compound & symmetry & system & functional & remark & substitution energy [eV] \\
\hline
Fe$_3$Ge & Fm-3m & Al on the Fe site (next to 8 Fe), 1/24 substitution & DFT (PBEsol) & - & -0.25 \\
La2Pd4GaAs3 & C222 & Ag substituting for Pd (site 3 of 3), 1 in 12 & MS-PBEl & doubtful: it includes the strain energy of another functional's geometry & 1.32 \\
PtRh$_2$S$_4$ & I4$_1$/amd & Bi on the S site, 1/16 substitution & DFT (PBEsol) & - & 1.16 \\
Ti$_4$Mo$_2$Ge$_5$ & C2/c & Pb on the Ge site (next to 2 Ge, 4 Mo and 5 Ti), 1/20 substitution & DFT (PBEsol) & - & 2.21 \\
Ti$_3$NiGe$_2$Si$_2$ & Pm & Mn on the Ni site, 1/4 substitution & DFT (LDA) & doubtful: it includes the strain energy of another functional's geometry & 0.75 \\
FeAl$_2$ & Fddd & Mn on the Fe site, 1/16 substitution & DFT (PBEsol) & doubtful: the cell isn't fully relaxed & 0.64 \\
H$_4$CdCN$_2$OCl$_2$ & P-1 & Se on the Cl site (2-fold site), 1/8 substitution & r2SCAN+D3(BJ) & - & 2.88 \\
RuIr$_3$ & P6$_3$/mmc & Co on the Ru site, 1/6 substitution & hybrid DFT (HSE06) & doubtful: it includes the strain energy of another functional's geometry & -0.58 \\
Ta$_3$S$_4$ & P6$_3$/m & Se on the S site (6-fold site), 1/16 substitution & hybrid DFT (HSE06) & doubtful: it includes the strain energy of another functional's geometry & 0.75 \\
HfOsP & P31m & S on the P site (next to 6 Hf and 3 Os), 1/9 substitution & SCAN+rVV10 & doubtful: it includes the strain energy of another functional's geometry & 1.15 \\
Ag$_4$Zn$_2$Al & Cmmm & Sn on the Al site, 1/4 substitution & r2SCAN+SOC & doubtful & 0.50 \\
Sc$_9$ZrAl$_2$ & P4/mmm & Ga on the Al site, 1/4 substitution & PET-OMat-S (machine-learned potential) & - & -0.26 \\
Mo$_3$Cu$_4$Al$_4$ & Cm & Ag on the Cu site (site 4 of 4), 1/12 substitution & PET-OMat-S (machine-learned potential) & - & 0.73 \\
wurtzite-stannite Cu$_2$CdSiSe$_4$ & - & Sn on the Se site (site 2 of 3), 1/16 substitution & r2SCAN+D3(BJ) & doubtful: it includes the strain energy of another functional's geometry & 2.55 \\
Sn3O4 & P21/c & Ag substituting for Sn (3-fold site), 1 in 12 & r2SCAN+rVV10 & - & 3.54 \\
Hf5Ti2C7 & P-1 & Na substituting for Hf (site 3 of 3), 1 in 10 & BLYP & doubtful: it includes the strain energy of another functional's geometry & 6.19 \\
BaTiO3 & C2221 & Hf substituting for Ba (site 1 of 2), 1 in 6 & hybrid DFT (HSE06) & doubtful: the cell isn't fully relaxed & 2.09 \\
SrZnO$_2$ & Pna2$_1$ & H on the O site (site 1 of 2), 1/16 substitution & hybrid DFT (HSE06) & doubtful: it includes the strain energy of another functional's geometry & 5.14 \\
CoGaGe & P4/nmm & Au on the Co site, 1/8 substitution & DFT (PBEsol) & - & 1.53 \\
TiPd$_2$ & I4/mmm & Pb on the Pd site, 1/18 substitution & optB88-vdW & doubtful: it includes the strain energy of another functional's geometry & 0.97 \\
SiC & P3m1 & Se on the C site (site 5 of 5), 1/20 substitution & MACE-MPA-0 (machine-learned potential) & - & 2.88 \\
Sr$_2$MgAu$_4$In$_3$ & C222 & Li on the Au site (site 1 of 3), 1/12 substitution & vdW-DF-C09 & doubtful: it includes the strain energy of another functional's geometry & 0.10 \\
MgAu$_2$F$_8$ & C2/m & O on the F site (site 1 of 3), 1/24 substitution & SevenNet-0 (machine-learned potential) & doubtful: it includes the strain energy of another functional's geometry & 2.53 \\
Sn$_3$Ge$_8$Si$_3$ & Cm & In on the Ge site (site 5 of 8), 1/16 substitution & optB88-vdW & doubtful: it includes the strain energy of another functional's geometry & 0.34 \\